Simulation summary

Crystal; Space group; Case; Functional; Result
ZrHfS2Se2; Pm, monoclinic; 2D sheet, number of layers: 1; rVV10; valence band maximum below the vacuum level 5.92 eV
Ba4PBiO; I4mm, tetragonal; -; MACE-MPA-0 (machine-learned potential); bulk modulus B 34 GPa